DFT results

## ordered HgS0.5Se0.5 in P3m1, (11-20) surface plane, 8.5 Å thick
HSE06 results
electron affinity: 4.40 eV

## α-quartz SiO2 in P3221, (0001) surface, 9.1 Å film
r²SCAN results
theoretical band gap: 4.22 eV
experiment: bulk SiO2 (quartz, P3121): band gap 9.0 eV (approximate)

## CuPt-ordered Ga0.5Al0.5As, (11-20) surface plane, 6.0 Å thick
HSE06@PBE results
theoretical band gap: 0.81 eV

## Ni3Al4 in C2/m, (0 0 1) surface plane, 9.1 Å thick
WC results
remark: doubtful: it includes the strain energy of another functional's geometry
surface energy: 1.60 J/m²

## demicheleite-(I) (bismuth sulfide iodide), substitutional selenium on the sulfur site (Se_S), site fraction 1/8
PBE+D3(BJ) results
substitution energy: 0.23 eV

## Ge5SSe2Te2 in R3m, (11-20) surface plane, 6.0 Å thick
PBEsol results
ionization energy: 4.84 eV

## YSn3 in Pm-3m, (1 1 1) surface plane, 10.6 Å thick
PBE results
remark: doubtful
density of states within about 0.2 eV of the Fermi level: 0.585 states/eV per atom

## ordered InBr0.5I0.5 in Amm2, (0 1 0) surface plane, 11.6 Å thick
HSE06 results
electron affinity: 3.42 eV